DFT results

ωB97X-D3(BJ) run on gaseous GeMe(OMe)2⁺, singlet, cation of: dimethoxo(methyl)germanium finished: zero-point vibrational energy = 3.324 eV
ωB97X-D3(BJ) run on gaseous TeO(OH)2, name: dihydroxooxotellurium finished: zero-point vibrational energy = 0.818 eV, harmonic wavenumber of the lowest-frequency vibration = 192 cm⁻¹, maximum harmonic vibrational wavenumber = 3809 cm⁻¹
ωB97X-D3(BJ) run on gaseous TeCl(NCO)⁻, doublet, anion of: chloro(isocyanato)tellurium finished: zero-point vibrational energy = 0.350 eV, harmonic wavenumber of the lowest-frequency vibration = 20 cm⁻¹, maximum harmonic vibrational wavenumber = 2274 cm⁻¹
ωB97X-D3(BJ) run on gaseous WO2S⁻, doublet, anion of: dioxosulfidotungsten finished: zero-point vibrational energy = 0.187 eV
ωB97X-D3(BJ) run on gaseous WPhCl5⁻, doublet, anion of: pentachloro(phenyl)tungsten finished: zero-point vibrational energy = 2.640 eV
ωB97X-D3(BJ) run on gaseous AsF4, name: arsenic tetrafluoride finished: zero-point vibrational energy = 0.250 eV, harmonic wavenumber of the lowest-frequency vibration = 172 cm⁻¹, maximum harmonic vibrational wavenumber = 766 cm⁻¹
ωB97X-D3(BJ) run on gaseous AlMe2(OH2)⁻, singlet, in loosely held pieces, anion of: aquadimethylaluminium finished: zero-point vibrational energy = 2.489 eV
ωB97X-D3(BJ) run on gaseous LaBr2(NH2)⁺, doublet, cation of: amidodibromolanthanum finished: zero-point vibrational energy = 0.687 eV, harmonic wavenumber of the lowest-frequency vibration = 45 cm⁻¹, maximum harmonic vibrational wavenumber = 3551 cm⁻¹
ωB97X-D3(BJ) run on gaseous B(SiH3)⁺, doublet, cation of: (silyl)boron finished: zero-point vibrational energy = 0.673 eV, harmonic wavenumber of the lowest-frequency vibration = 410 cm⁻¹, maximum harmonic vibrational wavenumber = 2320 cm⁻¹
ωB97X-D3(BJ) run on gaseous MgCl(NHtBu)⁺, doublet, cation of: (tert-butylamido)chloromagnesium finished: zero-point vibrational energy = 3.776 eV
ωB97X-D3(BJ) run on gaseous SnMe3(SiH3)⁺, doublet, cation of: trimethyl(silyl)tin finished: zero-point vibrational energy = 3.601 eV
ωB97X-D3(BJ) run on gaseous Ca(O2CH)⁺, singlet, cation of: (formato)calcium finished: zero-point vibrational energy = 0.645 eV, harmonic wavenumber of the lowest-frequency vibration = 244 cm⁻¹, maximum harmonic vibrational wavenumber = 3126 cm⁻¹
ωB97X-D3(BJ) run on gaseous RuF(CO)⁻, triplet, anion of: carbonylfluororuthenium finished: zero-point vibrational energy = 0.255 eV, harmonic wavenumber of the lowest-frequency vibration = 94 cm⁻¹, maximum harmonic vibrational wavenumber = 1889 cm⁻¹
ωB97X-D3(BJ) run on gaseous Zn(OSiH3)⁺, singlet, cation of: (siloxo)zinc (remark: the ion is at best metastable) finished: zero-point vibrational energy = 0.797 eV, harmonic wavenumber of the lowest-frequency vibration = 74 cm⁻¹, maximum harmonic vibrational wavenumber = 2314 cm⁻¹
ωB97X-D3(BJ) run on gaseous IrCp(C2H4)⁻, doublet, anion of: (cyclopentadienyl)(ethylene)iridium finished: zero-point vibrational energy = 3.670 eV
ωB97X-D3(BJ) run on gaseous Sn(CH2SiMe3)Cl3⁻, doublet, anion of: trichloro(trimethylsilylmethyl)tin finished: zero-point vibrational energy = 3.846 eV
ωB97X-D3(BJ) run on gaseous Rh(OAc)2, name: bis(acetato)rhodium finished: zero-point vibrational energy = 2.838 eV
ωB97X-D3(BJ) run on gaseous TaCl4(NHtBu)⁻, doublet, anion of: (tert-butylamido)tetrachlorotantalum finished: zero-point vibrational energy = 3.904 eV
ωB97X-D3(BJ) run on gaseous GeH3(SH)⁻, doublet, anion of: (sulfanyl)germane (remark: the ion is at best metastable) finished: zero-point vibrational energy = 0.772 eV, harmonic wavenumber of the lowest-frequency vibration = 146 cm⁻¹, maximum harmonic vibrational wavenumber = 2751 cm⁻¹
ωB97X-D3(BJ) run on gaseous InCl(OtBu), name: (tert-butoxo)chloroindium finished: zero-point vibrational energy = 3.443 eV
ωB97X-D3(BJ) run on gaseous CF3Cl⁻, doublet, much stretched, anion of: chlorotrifluoromethane finished: zero-point vibrational energy = 0.321 eV, harmonic wavenumber of the lowest-frequency vibration = 78 cm⁻¹, maximum harmonic vibrational wavenumber = 1116 cm⁻¹
ωB97X-D3(BJ) run on gaseous PH2(OiPr)⁺, doublet, cation of: isopropoxyphosphine finished: zero-point vibrational energy = 3.190 eV
ωB97X-D3(BJ) run on gaseous AsH(iPr)⁺, singlet, rearranged, cation of: hydrido(isopropyl)arsenic finished: zero-point vibrational energy = 2.754 eV
ωB97X-D3(BJ) run on gaseous SiCpH3⁻, doublet, anion of: (cyclopentadienyl)silane (remark: the ion is at best metastable) finished: zero-point vibrational energy = 2.832 eV
ωB97X-D3(BJ) run on gaseous In(SiH3)⁻, doublet, anion of: (silyl)indium finished: zero-point vibrational energy = 0.601 eV, harmonic wavenumber of the lowest-frequency vibration = 216 cm⁻¹, maximum harmonic vibrational wavenumber = 2052 cm⁻¹
ωB97X-D3(BJ) run on gaseous POF3⁺, doublet, cation of: phosphoryl fluoride finished: zero-point vibrational energy = 0.373 eV, harmonic wavenumber of the lowest-frequency vibration = 131 cm⁻¹, maximum harmonic vibrational wavenumber = 1171 cm⁻¹
ωB97X-D3(BJ) run on gaseous Rh(SiH3)(CO)3⁺, doublet, cation of: tricarbonyl(silyl)rhodium finished: zero-point vibrational energy = 1.346 eV
ωB97X-D3(BJ) run on gaseous SiMe2(OSiMe3), name: dimethyl(trimethylsiloxo)silicon finished: zero-point vibrational energy = 5.184 eV
ωB97X-D3(BJ) run on gaseous ZrCl3(OiPr)⁻, doublet, anion of: trichloro(isopropoxo)zirconium finished: zero-point vibrational energy = 2.752 eV
ωB97X-D3(BJ) run on gaseous Ir(allyl)2⁻, singlet, anion of: bis(allyl)iridium finished: zero-point vibrational energy = 3.802 eV
ωB97X-D3(BJ) run on gaseous SnH2Ph, name: dihydrido(phenyl)tin finished: zero-point vibrational energy = 2.822 eV
ωB97X-D3(BJ) run on gaseous P(NMe2)2⁺, singlet, cation of: bis(dimethylamido)phosphorus finished: zero-point vibrational energy = 4.618 eV